First-principles data

crystal & space group & case & theory & remark & ⁹¹Zr isotropic hyperfine coupling constant [MHz] \\
\hline
monoclinic zirconium dioxide & P2$_{1}$/c & interstitial O (O$_{i}$), charge +1, spin 1/2, about C1 symmetry, nucleus: Zr with 7 O at 2.07 to 2.27 Å, 3.25 Å from the atom with the most spin & r2SCAN on HSE06 geometries & this charge is never the stable one; the isotropic part is numerically unsure by about 3 MHz; the isotropic part lacks core polarization; in a test radical the isotropic part was over 25% off the all-electron value & 3.10 \\
monoclinic HZO & Pc & N on the O site (N$_{O}$), polar orthorhombic phase, Hf and Zr in alternate (001) planes, charge 0, spin 1/2, on the O site with 2 Hf and 1 Zr at a mean 2.11 Å, about C1 symmetry, nucleus: Zr with 6 O at 2.04 to 2.29 Å and 1 N at 2.20 Å, 2.2 Å from the atom with the most spin & r2SCAN on HSE06 geometries & this charge is never the stable one; the isotropic part is numerically unsure by about 3 MHz; the isotropic part lacks core polarization; in a test radical the isotropic part was over 25% off the all-electron value & 11.3 \\